First-principles data

AgNaCsI3 (space group P21/m) | r²SCAN+rVV10 | 5p orbital population per Cs atom (occupied states): 6.0 | occupied Cs 5p band centre relative to the VBM: -7.43 eV | 4d orbital population per Ag atom (occupied states): 9.9 | occupied Ag 4d band centre relative to the VBM: -2.91 eV | 5p orbital population per I atom (occupied states): 5.6 | occupied I 5p band centre relative to the VBM: -1.19 eV
C3H9BF3P (space group P21/m) | r²SCAN+rVV10 | 3p orbital population per P atom (occupied states): 2.7 | occupied P 3p band centre relative to the VBM: -3.64 eV | 2p orbital population per F atom (occupied states): 5.5 | occupied F 2p band centre relative to the VBM: -3.71 eV
C14H14CdN2O5S2 (space group C2/c) | r²SCAN+rVV10 | 2p orbital population per C atom (occupied states): 2.6 | occupied C 2p band centre relative to the VBM: -5.15 eV | 2p orbital population per O atom (occupied states): 4.8 | occupied O 2p band centre relative to the VBM: -3.30 eV | 3p orbital population per S atom (occupied states): 3.8 | occupied S 3p band centre relative to the VBM: -2.52 eV
NiAu3 (space group I4/mmm) | DFT (r2SCAN) | 3d orbital population per Ni atom (occupied states): 8.9 | E_F-referenced center of mass of the occupied Ni 3d partial DOS: -1.00 eV | 5d orbital population per Au atom (occupied states): 9.7 | E_F-referenced center of mass of the occupied Au 5d partial DOS: -4.50 eV
AlIr2TiLa (space group I-4m2) | DFT (r2SCAN) | 5d orbital population per Ir atom (occupied states): 8.1 | E_F-referenced center of mass of the occupied Ir 5d partial DOS: -3.14 eV | 3p orbital population per Al atom (occupied states): 2.1 | E_F-referenced center of mass of the occupied Al 3p partial DOS: -3.53 eV
Mo4InO6 (space group P4/mbm) | r²SCAN+U | 2p orbital population per O atom (occupied states): 4.9 | E_F-referenced center of mass of the occupied O 2p partial DOS: -4.96 eV
Bi2PdCa2 (space group C2/m) | r²SCAN+rVV10 | 4d orbital population per Pd atom (occupied states): 9.5 | E_F-referenced center of mass of the occupied Pd 4d partial DOS: -2.96 eV | 6s orbital population per Bi atom (occupied states): 1.8 | E_F-referenced center of mass of the occupied Bi 6s partial DOS: -11.12 eV | 6p orbital population per Bi atom (occupied states): 4.2 | E_F-referenced center of mass of the occupied Bi 6p partial DOS: -2.62 eV
Ge3Se2S (space group C2/m) | DFT (r2SCAN) | 4s orbital population per Ge atom (occupied states): 1.9 | E_F-referenced center of mass of the occupied Ge 4s partial DOS: -7.76 eV | 4p orbital population per Ge atom (occupied states): 1.9 | 4p orbital population per Se atom (occupied states): 4.4 | E_F-referenced center of mass of the occupied Se 4p partial DOS: -4.04 eV | 3p orbital population per S atom (occupied states): 4.5
IrY2Ge2 (space group P4/mbm) | DFT (r2SCAN) | 4p orbital population per Ge atom (occupied states): 2.9 | E_F-referenced center of mass of the occupied Ge 4p partial DOS: -3.15 eV
ordered YCuSn0.5Ge0.5 (space group P3m1) | DFT (r2SCAN) | 4d orbital population per Y atom (occupied states): 2.2 | E_F-referenced center of mass of the occupied Y 4d partial DOS: -2.82 eV | 3d orbital population per Cu atom (occupied states): 9.7 | E_F-referenced center of mass of the occupied Cu 3d partial DOS: -3.55 eV | 5s orbital population per Sn atom (occupied states): 1.3 | E_F-referenced center of mass of the occupied Sn 5s partial DOS: -8.14 eV
SnIrLa4 (space group P21/m) | DFT (r2SCAN) | 5d orbital population per La atom (occupied states): 2.1 | E_F-referenced center of mass of the occupied La 5d partial DOS: -1.70 eV | 4f orbital population per La atom (occupied states): 0.2 | E_F-referenced center of mass of the occupied La 4f partial DOS: -1.67 eV | 5d orbital population per Ir atom (occupied states): 7.9 | E_F-referenced center of mass of the occupied Ir 5d partial DOS: -2.83 eV
Na2Ni(CO3)(PO4) (space group P1) | r²SCAN+U | 2p orbital population per O atom (occupied states): 4.9 | E_F-referenced center of mass of the occupied O 2p partial DOS: -3.43 eV
La2NI2F (space group Ibam) | r²SCAN+rVV10 | 5d orbital population per La atom (occupied states): 1.5 | occupied La 5d band centre relative to the VBM: -2.66 eV | 4f orbital population per La atom (occupied states): 0.2 | occupied La 4f band centre relative to the VBM: -1.19 eV | 2p orbital population per N atom (occupied states): 3.8 | occupied N 2p band centre relative to the VBM: -0.87 eV
CuHoPbSe3 (space group Pnma) | DFT (r2SCAN) | 4p orbital population per Se atom (occupied states): 4.7 | occupied Se 4p band centre relative to the VBM: -2.79 eV
Rb3AuO (space group P63/mmc) | r²SCAN+rVV10 | 4p orbital population per Rb atom (occupied states): 6.0 | occupied Rb 4p band centre relative to the VBM: -11.16 eV | 5d orbital population per Au atom (occupied states): 10 | occupied Au 5d band centre relative to the VBM: -3.18 eV | 2p orbital population per O atom (occupied states): 5.4 | occupied O 2p band centre relative to the VBM: -0.42 eV
GaSn2Sb (space group I-42d) | r²SCAN+rVV10 | 5p orbital population per Sn atom (occupied states): 2.5 | E_F-referenced center of mass of the occupied Sn 5p partial DOS: -3.28 eV | 5s orbital population per Sb atom (occupied states): 1.6 | E_F-referenced center of mass of the occupied Sb 5s partial DOS: -10.01 eV | 5p orbital population per Sb atom (occupied states): 3.3 | E_F-referenced center of mass of the occupied Sb 5p partial DOS: -3.32 eV